Simulation summary

Formula; Space group; System; Functional; Remark; E_vac − E_F [eV]
GeLa3N; -; film with its surfaces parallel to the (100) planes, film thickness ~10 Å, plane indexed on the ordered lattice, Lu replacing the outermost La atoms; DFT-r2SCAN; -; 2.41
CaNiSi3; I4mm; (100) surface, 8.1-Å-thick slab; DFT-r2SCAN; -; 4.10
Ta5W; Cmmm; (010) surface, 20.8-Å-thick slab; BEEF-vdW; -; 4.98
AlFeMnTi; F-43m; (110) surface, 8.2-Å-thick slab; DFT-r2SCAN; doubtful; 4.56
CaHf2N4Sc; Imma; (110) surface, 9.1-Å-thick slab; DFT (LDA); -; 2.32
Mo2V2W; R-3m; (0001) surface, 4.4-Å-thick slab; DFT-r2SCAN; -; 3.59
Pd3V2; Cmcm; (001) surface, 8.7-Å-thick slab; DFT-PBEsol; -; 4.84
AuNiTi2; P4mm; (110) surface, 4.5-Å-thick slab; DFT-HSE06; -; 4.10
Ni4O5Zn; -; film with its surfaces parallel to the (001) planes, t_film ≈ 7 Å, surface ∥ parent {110}_cubic, outermost Ni → Co; TM; doubtful; 3.90
Ga4MnRu5; P4/mmm; (101) surface, 11.7-Å-thick slab; DFT-r2SCAN; doubtful; 4.06
Cu7Ni2; P-31m; (10-10) surface, 11.2-Å-thick slab; r²SCAN+rVV10; -; 4.56
MoPt3; I4/mmm; (100) surface, 5.8-Å-thick slab; DFT-PBEsol; -; 5.24
CoPt3; -; (111) film, about 11 Å thick; PBEsol+SOC; -; 5.49
SrFeCoSi2; I-4m2; (100) surface, 5.9 Å film; DFT-r2SCAN; doubtful; 3.50
FeGe2; -; film with its surfaces parallel to the (100) planes, around 9 angstroms thick, outermost germanium swapped out for tin; DFT-r2SCAN; doubtful; 4.28
AuCaGa2Pd; P4/nmm; (100) surface, 8.4-Å-thick slab; r²SCAN+rVV10; -; 3.98